DFT results

cubic Ca₂PdAu(110) surface (No. 225), 10.0 Å film by HISS+SOC -> calculated band gap 0.0 eV
monoclinic Zn₂WO₄(001) surface (No. 15), 4.3 Å film by r2SCAN meta-GGA (remark: doubtful: the cells may differ in a second way, such as a distortion that only some of them made, so their differences needn't come from the stated change) -> valence band maximum below the vacuum level 5.3 eV
Pt₂ZnGa₂, (100)-oriented film, about 14 Å thick (on the ordered crystal's own axes), with Al for the outermost Ga by DFT (PBEsol) -> D(E) averaged from about 0.2 eV below to about 0.2 eV above E_F 0.309 states/eV per atom
Pd3In2Sb, (110) film, about 12 Å thick (on the ordered crystal's own axes), with Tl for the outermost In by optB88-vdW -> electron work function 4.5 eV
monoclinic WAl₃ (No. 12), neutral H interstitial defect (Hᵢ), 32-atom cell by HSE03 -> D(E) averaged from about 0.4 eV below to about 0.4 eV above E_F 0.158 states/eV per atom
tetragonal Sc₂AgAl₂ (No. 127), Cd atom occupying an Ag lattice site (CdAg), 1 in 6 by r2SCAN meta-GGA -> unit-cell parameter a 6.747 angstrom, cell parameter along the c axis 4.335 angstrom, ⟨d_NN⟩ (dopant site, 4-fold coordination) 2.687 angstrom, relative change in volume per atom 0.624 %
cubic ordered Cd₀.₇₅Zn₀.₂₅Se (No. 215), neutral Zn-on-Cd antisite defect (ZnCd), 32-atom cell by r2SCAN meta-GGA -> mean outward NN displacement Δr around the defect -0.162 angstrom, displacement d_max of the most displaced host atom 0.162 angstrom
monoclinic Sc₄AuSeS₂ (No. 10) by r2SCAN meta-GGA -> D(E) averaged from about 0.4 eV below to about 0.4 eV above E_F 0.556 states/eV per atom
BeCd4Se2S3 (C2) by DFT (PBEsol) -> enthalpy of formation -0.6 eV/atom
hexagonal Y₃RhAl₃Sn₂ (No. 189) by SevenNet-0 (machine-learned potential) -> Voigt–Reuss–Hill shear modulus 19.05 GPa, VRH Young's modulus 52.42 GPa, elastic stiffness constant C11 81.54 GPa, elastic stiffness constant C12 59.37 GPa, elastic stiffness constant C13 58.94 GPa, elastic stiffness constant C33 128.9 GPa
rhombohedral CdSnCl₆(101̄0) surface (No. 148), 9.0 Å film by BEEF-vdW -> valence band maximum below the vacuum level 7.7 eV
orthorhombic ordered AlAs₀.₈Sb₀.₂ (No. 44), neutral As vacancy (VAs) (site 1 of 2), 30-atom cell by DFT-LDA (remark: doubtful: the moment doesn't fit the electron count, so bands are partly filled on this k-mesh) -> net spin magnetization integrated over the cell 0.780 μB, largest local spin magnetic moment μ_spin 0.044 μB